DFT results

formula  system  method  remark  mean S-Sn ICOHP for added sulfur bonded to 3 Sn [eV]  ICOBI bond index of the S–Sn bonds, averaged over added S with Sn coordination number 3
initially bare rutile SnO2(110), after replacing 3.1 O per nm² by S  1.29 nm² cell  r²SCAN+rVV10  from a provisional projection; sensitive to the slab's thickness  -3.87  0.61